| formula | symmetry | case | theory | remark | result |
|---|---|---|---|---|---|
| In<sub>2</sub>PSb(110) surface | Amm2, #38 | 9.1 Å thin film | N12 | - | density of states within about 0.2 eV of the Fermi level 0.288 states/eV per atom |
| Cu<sub>3</sub>Pd | P6<sub>3</sub>/mmc, #194 | - | PBEsol | - | density of states within about 0.2 eV of the Fermi level 0.355 states/eV per atom |
| CrB-type NbB | - | - | HSE06 | - | density of states within about 0.2 eV of the Fermi level 0.212 states/eV per atom; mean Fermi velocity 6.618 10⁵ m/s |
| TiGe | - | (001)-oriented film, thickness ≈ 9 Å, Zr substituted for the outermost Ti | HSE06 | - | density of states within about 0.2 eV of the Fermi level 0.247 states/eV per atom |
| SnPt<sub>5</sub>(100) surface | C2/m, #12 | 16.7 Å thin film | r²SCAN+SOC | - | density of states within about 0.2 eV of the Fermi level 0.842 states/eV per atom |
| Si<sub>2</sub>CGe(010) surface | C2/m, #12 | 8.8 Å thin film | PBEsol | - | density of states within about 0.2 eV of the Fermi level 0.303 states/eV per atom |
| CuK<sub>2</sub>O<sub>2</sub> | - | (110)-oriented film, roughly 11 angstroms thick, using the ordered phase's crystallographic axes, outermost copper atoms replaced by nickel | LDA | doubtful: the run may have ended in a false, metastable or unconverged electronic or spin state | density of states within about 0.2 eV of the Fermi level 0.991 states/eV per atom; spin polarisation near the Fermi level -1.89 %; largest spin moment on one atom 1.156 μB |
| TaFeTe2 | P3m1 | sheet, 1 layer | r²SCAN+rVV10 | - | density of states within about 0.2 eV of the Fermi level 0.204 states/eV per atom; spin polarisation near the Fermi level -99.32 %; largest spin moment on one atom 1.485 μB |
| W<sub>3</sub>HfC<sub>4</sub> | C2/m, #12 | - | HSEsol+SOC | - | density of states within about 0.2 eV of the Fermi level 0.262 states/eV per atom |
| β-Nb<sub>2</sub>C(10-10) surface | P-31m, #162 | 6.2 Å thin film | PBEsol | - | density of states within about 0.2 eV of the Fermi level 0.630 states/eV per atom |
| AuMg<sub>2</sub>Ba(11-20) surface | R3m, #160 | 4.8 Å thin film | HISS | - | density of states within about 0.2 eV of the Fermi level 0.555 states/eV per atom |
| ScY<sub>2</sub>Te<sub>2</sub>(101) surface | P4/mbm, #127 | 12.4 Å thin film | r²SCAN+SOC | - | density of states within about 0.2 eV of the Fermi level 0.932 states/eV per atom |
| CrV<sub>2</sub>B<sub>6</sub> | P6/mmm, #191 | - | HSE06 | - | density of states within about 0.2 eV of the Fermi level 0.253 states/eV per atom; spin polarisation near the Fermi level -10.05 %; largest spin moment on one atom 2.349 μB |
| NiZr<sub>2</sub>P<sub>2</sub> | P6<sub>3</sub>/mmc, #194 | - | r²SCAN+SOC | - | density of states within about 0.2 eV of the Fermi level 0.181 states/eV per atom |
| In<sub>2</sub>Pt | I4/mcm, #140 | - | r2SCAN | - | density of states within about 0.2 eV of the Fermi level 0.374 states/eV per atom |
| CuRhZrSi<sub>2</sub> | I-4m2, #119 | - | r2SCAN | - | density of states within about 0.2 eV of the Fermi level 0.468 states/eV per atom |
| In<sub>2</sub>Rh | - | (10-10)-oriented film, ~13 Å thick | vdW-DF-cx | - | density of states within about 0.2 eV of the Fermi level 0.490 states/eV per atom |
| RhNb<sub>4</sub>Ta<sub>3</sub>(110) surface | P4/mmm, #123 | 9.2 Å thin film | PBEsol | - | density of states within about 0.2 eV of the Fermi level 1.192 states/eV per atom |
| PdIrHf<sub>2</sub> | - | (001)-oriented film, roughly 9 angstroms thick, using the ordered phase's crystallographic axes, outermost iridium atoms replaced by rhodium | BEEF-vdW | - | density of states within about 0.2 eV of the Fermi level 0.748 states/eV per atom |
| AlAg<sub>2</sub> | C2/c, #15 | - | r²SCAN+D3(BJ) | - | density of states within about 0.2 eV of the Fermi level 0.294 states/eV per atom |
| MoPt2Si2Ge | Pmc21 | (110) surface, 9.8 Å film | TM | - | density of states within about 0.2 eV of the Fermi level 0.394 states/eV per atom |
| SrMgIn3 | I-4m2 | (100) surface, 9.3 Å film | r2SCAN | doubtful | density of states within about 0.2 eV of the Fermi level 0.418 states/eV per atom |
| AlCo<sub>2</sub>Zr<sub>2</sub>(100) surface | P4/mbm, #127 | 13.7 Å thin film | HSE06 | - | density of states within about 0.2 eV of the Fermi level 0.481 states/eV per atom |
| GaCuV<sub>2</sub> | P2<sub>1</sub>/m, #11 | - | vdW-DF3-opt1 | - | density of states within about 0.2 eV of the Fermi level 0.636 states/eV per atom |
| Hf4TiN5 | I4/m | (110) surface, 14.9 Å film | MS-B86bl | - | density of states within about 0.2 eV of the Fermi level 0.400 states/eV per atom |
| HfCo2Ga5 | I4/mmm | (100) surface, 3.9 Å film | r2SCAN | - | density of states within about 0.2 eV of the Fermi level 0.582 states/eV per atom; spin polarisation near the Fermi level -15.90 %; largest spin moment on one atom 1.713 μB |
| Mo<sub>8</sub>Ti(100) surface | I4/mmm, #139 | 9.4 Å thin film | HISS | - | density of states within about 0.2 eV of the Fermi level 0.491 states/eV per atom |
| ZnCuBa<sub>2</sub>(110) surface | Amm2, #38 | 9.8 Å thin film | HSE12 | - | density of states within about 0.2 eV of the Fermi level 0.695 states/eV per atom |
| AgW<sub>5</sub>(010) surface | Cmmm, #65 | 13.9 Å thin film | mBEEF | - | density of states within about 0.2 eV of the Fermi level 0.962 states/eV per atom |
| TiRhPtAu | I-4m2 | (100) surface, 11.9 Å film | HSE06 | - | density of states within about 0.2 eV of the Fermi level 0.413 states/eV per atom |
| Au<sub>8</sub>Pd<sub>2</sub>Y | - | (100)-oriented film, roughly 7 angstroms thick, using the ordered phase's crystallographic axes, outermost gold atoms replaced by lithium | MVS | doubtful | density of states within about 0.2 eV of the Fermi level 0.393 states/eV per atom |
| SnLa<sub>4</sub>Se<sub>3</sub>(100) surface | I4/mmm, #139 | 12.3 Å thin film | HISS | - | density of states within about 0.2 eV of the Fermi level 0.279 states/eV per atom |